| formula | symmetry | case | functional | remark | result |
|---|---|---|---|---|---|
| KSrRhH6 | F-43m | - | r²SCAN | - | static dielectric constant ε0 8 |
| Fe2Pd2Al | R-3m | on the lattice of Fe2Co2Al | GGA-PBEsol | - | electronic density of states near the Fermi level (within about 0.2 eV) 0.852 states/eV per atom; DOS spin polarization near EF -50.15 %; maximum atom-resolved spin moment 2.160 Bohr magnetons |
| TiPt2 | I4/mmm | cell parameters taken from HfPt2 | r²SCAN+D3(BJ)+SOC | - | electronic density of states near the Fermi level (within about 0.2 eV) 0.725 states/eV per atom; Fermi velocity averaged over the Fermi surface 2.535 10⁵ m/s |
| Cd3HgBe2Te6 | P3m1 | - | HSE | - | V/N 31 Å³/atom |
| Cd3HgSe4 | P-43m | - | HSE | - | calculated electronic band gap 1.0 eV |
| LiRu | P-6m2 | - | AM05 | - | ΔHf 0.3 eV atom⁻¹ |
| TiSiTa2C4 | P2/m | - | r²SCAN+D3(BJ)+SOC | - | electronic density of states near the Fermi level (within about 0.2 eV) 0.304 states/eV per atom |
| SrOs2O6 | P-31m | - | HSE | - | calculated direct band gap 0.373 eV |
| In2Ga2NSb3 | P3m1 | - | GGA-PBEsol | - | ΔHf 0.3 eV atom⁻¹ |
| sulvanite-type copper tantalum telluride | - | - | PET-OMat-S (machine-learned potential) | - | V/N 27 Å³/atom |
| LaCu2AsP | I4mm | - | GGA-PBEsol | - | electronic density of states near the Fermi level (within about 0.2 eV) 0.337 states/eV per atom; Voigt–Reuss–Hill shear modulus 46.29 GPa; E_VRH 121.2 GPa; c11 199.4 GPa; c12 49.02 GPa; c13 82.88 GPa |
| Ti4IrAg | P4/mmm | at 2 GPa | r²SCAN+SOC | - | V/N 16 Å³/atom |
| Mg2Sc2Cu3Zn | P-4m2 | - | GGA-PBEsol | - | intrinsic resistivity at 300 K 18 μΩ cm |
| CaSn2 | P-3m1 | - | LDA (VWN) | - | calculated electronic band gap 0.0 eV |
| In3BNP3 | Cm | - | MACE-MPA-0 (machine-learned potential) | - | ΔHf 0.0 eV atom⁻¹ |
| Ra2HgSeO6 | Fm-3m | - | HSE | without LO-TO splitting | highest Γ-point phonon frequency 674 cm^-1 |
| AgNi4Zn5 | P4/mmm | - | PBEsol+DMFT | - | largest local d moment surviving at long times in the paramagnet 0.050 Bohr magnetons; maximum short-time (τ = 0) d-shell moment 0.905 Bohr magnetons; mass enhancement factor 1.223 |
| B2 iron monosilicide | - | biaxial ε∥ = +2%, (001) plane | r²SCAN | - | electronic density of states near the Fermi level (within about 0.2 eV) 0.272 states/eV per atom; energy difference ΔE with respect to the unstrained lattice 13.94 meV per atom; direction-averaged in-plane stress σip (positive for tension) 10.63 GPa |
| Sc2AlP | Cmcm | - | rVV10 | - | electronic density of states near the Fermi level (within about 0.2 eV) 0.409 states/eV per atom |
| WAlS3O | P-1 | - | AM05 | doubtful: the cell and its end members may not have kept one structure | WAlO4–WAlS4 mixing energy (P21/c endmembers as reference) 181.9 meV per atom |
| strontium metaphosphate | C2/m | - | r²SCAN+D3(BJ)-ATM | - | reciprocal of the direction-averaged inverse hole effective mass 2.534 m₀ |
| K2ZnGeO4 | I-4 | - | SevenNet-l3i5 (machine-learned potential) | - | softest optical mode frequency at q = 0 (negative if unstable) 86.06 cm^-1 |
| MoIr2Zn | P4/mmm | - | PET-OMat-S (machine-learned potential) | - | c44 135.3 GPa; Hill-averaged Poisson ratio 0.285; polycrystalline longitudinal elastic wave velocity vl 5.031 km/s; transverse wave speed cT in a polycrystalline solid 2.757 km/s; θD from elastic constants 374.6 K |
| SnC2N2S2 | P-1 | - | rVV10 | without LO-TO splitting | highest Γ-point phonon frequency 2072 cm^-1 |
| ScIn2N3 | Immm | - | r²SCAN | - | cell parameter a 3.269 Å; cell parameter along the b axis 4.651 Å; lattice parameter c 9.711 Å; ρ 7.122 g/cm^3; mean distance to the closest neighbouring atom 2.285 Å |
| SrMgOTe | P63mc | - | HSE | - | softest optical mode frequency at q = 0 (negative if unstable) 50.07 cm^-1 |
| ZrV2N | P4/nmm | - | GGA-PBEsol | without LO-TO splitting | highest Γ-point phonon frequency 544 cm^-1 |
| Y4SiGeS2 | I-4m2 | - | HSEsol | - | V/N 23 Å³/atom |
| NaLiSnF6 | P312 | - | RPA@r²SCAN | - | ΔHf -2.9 eV atom⁻¹ |
| Zr3GeO8 | I-42m | (110) biaxial strain, ε∥ = +2%, ε⊥ = 0 | HSE | - | calculated electronic band gap 5.6 eV |
| Y2HfNbSi2 | P-4m2 | - | r²SCAN | - | calculated electronic band gap 0.0 eV |
| KReCl6 | R-3 | - | r²SCAN+D3(BJ)-ATM | - | electronic density of states near the Fermi level (within about 0.2 eV) 0.480 states/eV per atom; DOS spin polarization near EF 100 %; maximum atom-resolved spin moment 1.415 Bohr magnetons |